With r2SCAN+rVV10, we obtain for C1 Fe2 Sc2 Sn2 in C2/m an enthalpy of formation of -0.40 eV/atom.
With DFT-r2SCAN, we obtain for O4 Ru1 W1 in Cmmm an enthalpy of formation of -1.70 eV/atom.
With DFT-r2SCAN, we obtain for AgAsO2 in C2 an enthalpy of formation of -0.92 eV/atom.
With DFT-r2SCAN, we obtain for Mg2SeTe in P4/mmm an enthalpy of formation of -1.17 eV/atom.
Calculations on Fe2Sn3Pb in Fmm2 with SevenNet-l3i5 (machine-learned potential) yield an enthalpy of formation of 0.12 eV/atom.
With DFT-PBEsol, we obtain for UCuGa in P63/mmc an enthalpy of formation of -0.06 eV/atom.
Calculations on Mg2Au3Ag2Hg2 in Cm with DFT-r2SCAN yield an enthalpy of formation of -0.23 eV/atom.
With PET-MAD-S 1.6 (machine-learned potential), we obtain for PbClI in P4/nmm an enthalpy of formation of -1.13 eV/atom.
With vdW-DF, we obtain for Ni4CuSn in C2/m (remark: doubtful: it includes the strain energy of another functional's geometry) an enthalpy of formation of 0.08 eV/atom.
Calculations on Hf1 Nb1 Pd1 Ti1 in P4mm with DFT-r2SCAN yield an enthalpy of formation of -0.34 eV/atom.
With DFT-PBEsol, we obtain for Ag1 Co2 Cu1 in P3m1 an enthalpy of formation of 0.21 eV/atom.
With MACE-MPA-0 (machine-learned potential), we obtain for Co3 Mn1 Ni5 Pt7 in Imm2 an enthalpy of formation of -0.11 eV/atom.
With DFT (LDA), we obtain for Bi2 Ga1 Hf6 in P-62m (remark: doubtful: it includes the strain energy of another functional's geometry) an enthalpy of formation of -0.32 eV/atom.
Calculations on Ba1 O6 Ru1 Sb2 Sr2 in P3m1 with MACE-MPA-0 (machine-learned potential) yield an enthalpy of formation of -1.74 eV/atom.
With rVV10, we obtain for a nanosheet of Ge1 Rh1 Te3 in R-3 (1 layer) an enthalpy of formation of -0.11 eV/atom.
Calculations on Ti5Si in Cmmm with PET-OMAD-S (machine-learned potential) yield an enthalpy of formation of -0.31 eV/atom.